Crystal & Space group & Case & Method & Remark & Result \\
\hline
C3 Ge3 Sn2 Ta4 & P3m1 & - & LDA & - & density of states within about 0.4 eV of the Fermi energy 0.558 states/eV per atom \\
Pb4 Pt1 & Ccce & on the lattice of PtSn4 & PBE & doubtful & density of states within about 0.4 eV of the Fermi energy 0.388 states/eV per atom \\
Nb3 O8 V1 & Cmmm & - & LDA & - & density of states within about 0.4 eV of the Fermi energy 0.518 states/eV per atom; spin polarization around the Fermi energy 20.25 %; largest atomic spin magnetic moment 1.480 μB \\
Hf3 N8 Zr5 & P$\bar{6}$m2 & P-6m2 order with 38% unlike pairs & revTPSS & - & density of states within about 0.4 eV of the Fermi energy 0.256 states/eV per atom \\
Cu3Ti4O12 & Im-3 & on the lattice of Cu3Sn4O12 & r2SCAN+rVV10 & - & density of states within about 0.4 eV of the Fermi energy 0.329 states/eV per atom \\
Hf3 Nb1 O8 & C222 & - & PBEsol & doubtful & density of states within about 0.4 eV of the Fermi energy 0.329 states/eV per atom \\
Fe1 Mn1 Pd2 & Pmmm & - & PBEsol & - & density of states within about 0.4 eV of the Fermi energy 0.737 states/eV per atom; largest atomic spin magnetic moment 3.547 μB \\
Co1 Ni3 Si8 & Pmmm & +2% biaxial strain in the (001) plane & r²SCAN & - & density of states within about 0.4 eV of the Fermi energy 0.203 states/eV per atom \\
Ir1 O8 Ru3 & Cmmm & +2% biaxial strain in the (010) plane, other dimensions held & PBEsol & - & density of states within about 0.4 eV of the Fermi energy 0.586 states/eV per atom \\
P8 Sn3 Ti3 & P$\bar{6}$ & at 1 GPa & PBE & - & density of states within about 0.4 eV of the Fermi energy 0.316 states/eV per atom \\
Mo1 O8 Ta2 V1 & Cm & -0.5% biaxial strain in the (001) plane & PBE & - & density of states within about 0.4 eV of the Fermi energy 0.295 states/eV per atom; spin polarization around the Fermi energy 3.49 %; largest atomic spin magnetic moment 1.530 μB; E$_{strained}$ − E$_{unstrained}$ 0.383 meV atom⁻¹; average in-plane normal stress (+ tensile, − compressive) -1.232 GPa \\
Mo3 Re1 S4 Se4 & P3m1 & - & PBE+D3(BJ) & - & density of states within about 0.4 eV of the Fermi energy 0.266 states/eV per atom \\
N6 Ta1 W5 & P3m1 & - & SCAN & - & density of states within about 0.4 eV of the Fermi energy 0.649 states/eV per atom \\
Dy3 Ni4 Sb4 Y1 & P$\bar{4}$3m & at 12 GPa & PBEsol & - & density of states within about 0.4 eV of the Fermi energy 1.490 states/eV per atom; spin polarization around the Fermi energy -93.43 %; largest atomic spin magnetic moment 4.821 μB \\
Ge5C7 & P3m1 & at 1 GPa & GFN1-xTB (tight binding) & - & density of states within about 0.4 eV of the Fermi energy 0.180 states/eV per atom \\
In2Al4As4BiP & P3m1 & at 1.5 GPa & r²SCAN & - & density of states within about 0.4 eV of the Fermi energy 0.126 states/eV per atom \\
Ba2Ti2Fe2As4O & I4/mmm & +2.4% biaxial strain in the (001) plane & rev-vdW-DF2 & doubtful & density of states within about 0.4 eV of the Fermi energy 0.715 states/eV per atom \\
Cu2 Ni1 O4 & Imma & -1.5% biaxial strain in the (001) plane & PBE & - & density of states within about 0.4 eV of the Fermi energy 0.655 states/eV per atom; E$_{strained}$ − E$_{unstrained}$ 2.071 meV atom⁻¹; average in-plane normal stress (+ tensile, − compressive) -2.329 GPa \\
Ti2MoAlC2 & P63mc & at 5 GPa & RPBE & - & density of states within about 0.4 eV of the Fermi energy 0.356 states/eV per atom \\
Ag5 Cu1 Sn6 & P$\bar{3}$m1 & - & LDA & - & density of states within about 0.4 eV of the Fermi energy 0.338 states/eV per atom \\
TiVO4 & P-421m & - & PBEsol & - & density of states within about 0.4 eV of the Fermi energy 0.393 states/eV per atom; spin polarization around the Fermi energy 80.87 %; largest atomic spin magnetic moment 0.720 μB \\
Cr3 Mo1 O12 & P4mm & - & PBE & - & density of states within about 0.4 eV of the Fermi energy 0.200 states/eV per atom \\
WTi2SnS8 & C2/m & - & PBE & - & density of states within about 0.4 eV of the Fermi energy 0.385 states/eV per atom; polycrystalline shear modulus in the Voigt-Reuss-Hill approximation 25.90 GPa; isotropic Young's modulus in the Voigt–Reuss–Hill (VRH) scheme 63.00 GPa \\
Ge4Si5C5 & Cm & - & TPSS & - & density of states within about 0.4 eV of the Fermi energy 0.106 states/eV per atom \\